Calculated properties

| Crystal | Space group | System | Functional | Result |
|---|---|---|---|---|
| LiScS2 | R-3m | (11-20) face, 5.5 Å slab | GGA-PBE | surface energy σ 0.97 J/m2 |
| Al6As4SbP | Cm | (010) face, 6.1 Å slab | PBEsol+D3(BJ) | electron affinity 5.10 eV |